With r2SCAN meta-GGA, we obtain for the (010) surface of brookite TiO2 (Pbca) (4.6 Å film) an ionization energy of 8.47 eV. Experiment gives TiO2 (phase not stated) an ionisation energy of 7.3 eV. With vdW-DF-cx, we obtain for an ultrathin sheet of BeSiCS (remark: doubtful) an ionization energy of 4.95 eV. With PBE+D3(BJ), we obtain for an ultrathin sheet of stannous oxide (Pmn21) (N = 2 layers) an ionization energy of 5.13 eV. As measured, SnO (P4/nmm) has an ionisation energy of 4.65 eV (film, p-type, measured in air, photoelectron spectroscopy in air). With WC, we obtain for the (10-10) facet of wurtzite gallium(III) phosphide (slab thickness = 10.1 Å) an ionization energy of 5.30 eV. As measured, GaP (F-43m) has an ionisation energy of 5.86 eV.